According to r2SCAN meta-GGA, LiCa$_{2}$AlSi$_{2}$ (space group Pmc2$_{1}$, #26) has a B$_{0}$ of 54 GPa.
At the r2SCAN meta-GGA level, zinc metaborate (space group I$\bar{4}$, tetragonal) shows a B$_{0}$ of 201 GPa.
At the GGA-PBE level, CaGeB3 (space group C2/m) shows a B$_{0}$ of 102 GPa.
According to r2SCAN meta-GGA, Re2NiOs (space group Ama2) has a B$_{0}$ of 369 GPa.
According to r2SCAN meta-GGA, VW$_{2}$AlB$_{4}$ (space group Pmmm, #47) (spin-paired calculation) has a B$_{0}$ of 282 GPa.
At the r2SCAN+rVV10 level, AuInS$_{2}$ (space group R-3m, #166) shows a B$_{0}$ of 72 GPa.
According to r2SCAN meta-GGA, Mn$_{3}$Ga (space group Pm-3m, #221) has a B$_{0}$ of 72 GPa.
At the r2SCAN meta-GGA level, LiYBi$_{2}$ (space group P4/nmm, #129) shows a B$_{0}$ of 46 GPa.
According to r2SCAN meta-GGA, SrTcRhSi$_{2}$ (space group P4/nmm, #129) (spin-paired calculation) has a B$_{0}$ of 85 GPa.
According to r2SCAN meta-GGA, Ni$_{2}$TaSn (space group Fm-3m, #225) has a B$_{0}$ of 200 GPa.
According to r2SCAN+rVV10, PbZnF$_{6}$ (space group R-3, #148) has a B$_{0}$ of 34 GPa.
According to GGA-PBE, CuBe$_{3}$ (space group P-4m2, #115) has a B$_{0}$ of 134 GPa.
According to r2SCAN meta-GGA, Ti2Nb2Sn (space group R-3m) has a B$_{0}$ of 136 GPa.
At the r2SCAN+rVV10 level, CdVO$_{3}$ (space group Pnma, #62) shows a B$_{0}$ of 96 GPa.
At the r2SCAN meta-GGA level, Sc$_{4}$Ru$_{7}$As$_{6}$ (space group Im-3m, #229) shows a B$_{0}$ of 184 GPa.
At the r2SCAN+rVV10 level, NaVWO$_{6}$ (space group Cm, #8) shows a B$_{0}$ of 70 GPa.
According to r2SCAN meta-GGA, Ta2RuB2 (space group P4/mbm) has a B$_{0}$ of 306 GPa.
According to r2SCAN meta-GGA, SmMnCoSiC (space group C2/m, #12) has a B$_{0}$ of 131 GPa.
At the r2SCAN meta-GGA level, FeCo$_{3}$ (space group Pm-3m, #221) shows a B$_{0}$ of 203 GPa.
According to r2SCAN+rVV10, LiHoO$_{2}$ (space group P2$_{1}$/c, #14) has a B$_{0}$ of 118 GPa.
According to r2SCAN meta-GGA, GdScBe$_{2}$Si$_{2}$ (space group P-6m2, #187) has a B$_{0}$ of 99 GPa.
At the r2SCAN meta-GGA level, Co$_{3}$Te$_{8}$ (space group R-3, #148) shows a B$_{0}$ of 56 GPa.
According to r2SCAN+rVV10, KNi$_{2}$AlO$_{6}$ (space group P1, #1) has a B$_{0}$ of 79 GPa.
According to GGA-PBE, Tb$_{3}$Pd$_{4}$Ge$_{4}$ (space group Immm, #71) has a B$_{0}$ of 112 GPa.
According to r2SCAN meta-GGA, MoCrB4 (space group R-3m) has a B$_{0}$ of 303 GPa.
According to r2SCAN+rVV10, Ga(SO$_{4}$)F (space group Cm, #8) has a B$_{0}$ of 53 GPa.
At the r2SCAN meta-GGA level, BaPtAs (space group P6$_{3}$/mmc, #194) shows a B$_{0}$ of 75 GPa.
At the GGA-PBE level, NaAuF4 (space group I4/mcm) shows a B$_{0}$ of 27 GPa.
According to r2SCAN meta-GGA, YCo$_{3}$OsB$_{4}$ (space group Pc, #7) (spin-paired calculation) has a B$_{0}$ of 238 GPa.
At the r2SCAN meta-GGA level, Sc4Os7As6 (space group Im-3m) shows a B$_{0}$ of 208 GPa.
At the r2SCAN+rVV10 level, Cs$_{2}$RbInO$_{3}$ (space group C2/m, #12) shows a B$_{0}$ of 37 GPa.
According to GGA-PBE, LaNi$_{4}$B (space group P6/mmm, #191) has a B$_{0}$ of 142 GPa.